Computed values

Q: What does r2SCAN meta-GGA give for an O atom (bonded to 1 In, 1 Ga and 1 Zn; 3.62 Å from the defect) at an O vacancy holding one H (charge -1; as H on metal; the missing O was bonded to 2 In and 1 Ga; nearest metals In at 1.9 Å, In at 2.5 Å, Ga at 3.1 Å, Ga at 3.7 Å and Ga at 3.8 Å) in amorphous InGaZnO4 (remark: such values missed their lab check; a learned potential made the glass; it may ionize in a larger cell; metals trap two of the electrons, and in HSE06 such forms are almost never as stable as charge +1)?
A: The ¹⁷O quadrupolar coupling constant C_Q is 5.75 MHz and the asymmetry parameter of the nuclear quadrupole interaction is 0.68.